{"compound": "titanium disilicide", "space_group": "Fddd", "system": "randomly distributed S_Si substitutional defects, 11.9 per 100 lattice sites, or 18% of the Si sites", "method": "LDA on PBEsol geometries", "density of states at the Fermi level [states/(eV atom)]": 0.40}
{"compound": "structurally amorphous Ti48Al12O40", "system": "melt-quenched", "method": "DFT (PBEsol)", "remark": "a learned potential made the glass", "density of states at the Fermi level [states/(eV atom)]": 0.57}
{"compound": "IrAl", "space_group": "Pm-3m", "system": "randomly distributed Mg_Al substitutional defects, 25.0 per 100 lattice sites, or 50% of the Al sites", "method": "LDA on PBEsol geometries", "density of states at the Fermi level [states/(eV atom)]": 0.25}
{"compound": "niobium phosphide", "space_group": "I4_1md", "system": "isolated 1.09 nm thick (112) slab, 10 atomic layers, unlike faces with the top one Nb-terminated, with 3.4 H atoms/nm² adsorbed in an ordered layer on the top face", "method": "RPBE on rescaled r2SCAN geometries", "remark": "functionals differ widely on its moments", "density of states at the Fermi level (per atom of the conductor) [states/(eV atom)]": 0.492}
{"compound": "copper dialuminide", "space_group": "I4/mcm", "system": "randomly distributed Ag_Al substitutional defects, 6.2 per 100 lattice sites, or 9% of the Al sites", "method": "DFT (PBEsol)", "density of states at the Fermi level [states/(eV atom)]": 0.36}
{"compound": "OsAl", "space_group": "Pm-3m", "system": "free-standing 0.81 nm diameter [111] nanowire, 20 atoms per repeat, as Al10Os10", "method": "RPBE on rescaled r2SCAN geometries", "remark": "partly reconstructed from the ideal cut; functionals differ widely on its moments", "density of states at the Fermi level [states/(eV atom)]": 0.634}
{"compound": "structurally amorphous Ti48C12N40", "system": "melt-quenched", "method": "DFT (PBEsol)", "remark": "some light atoms bonded to each other; a learned potential made the glass", "density of states at the Fermi level [states/(eV atom)]": 0.39}
{"compound": "CoSi", "space_group": "P213", "system": "randomly placed Co atoms on Si sites, 3.1 per 100 lattice sites, or 6% of the Si sites, begun with parallel moments", "method": "r2SCAN on PBEsol geometries", "remark": "this functional tends to overestimate metals' moments", "density of states at the Fermi level [states/(eV atom)]": 0.35}
{"compound": "Al3Hf", "space_group": "I4/mmm", "system": "freestanding [110]-oriented nanowire, 0.97 nm in diameter,, D022 structure, 24 atoms per repeat, as Al18Hf6", "method": "DFT (r2SCAN)", "density of states at the Fermi level [states/(eV atom)]": 0.544}
{"compound": "titanium", "space_group": "P6_3/mmc", "system": "freestanding [2-1-10]-oriented nanowire, 0.87 nm in diameter,, 10 atoms per repeat", "method": "DFT (r2SCAN)", "remark": "magnetic here, unlike the bulk, perhaps spuriously; functionals differ widely on its moments; a lower magnetic state may have been missed", "density of states at the Fermi level [states/(eV atom)]": 0.900}
{"compound": "RhSi", "space_group": "P213", "system": "free-standing 0.44 nm diameter [110] nanowire, 8 atoms per repeat, as Rh4Si4", "method": "DFT (r2SCAN)", "remark": "partly reconstructed from the ideal cut; magnetic here, unlike the bulk, perhaps spuriously; another spin state competes; another spin state is nearly tied, and may conduct very differently", "density of states at the Fermi level [states/(eV atom)]": 0.554}
{"compound": "molybdenum", "space_group": "Im-3m", "system": "randomly distributed Re_Mo substitutional defects, 25.0 per 100 lattice sites", "method": "DFT (PBEsol)", "density of states at the Fermi level [states/(eV atom)]": 0.85}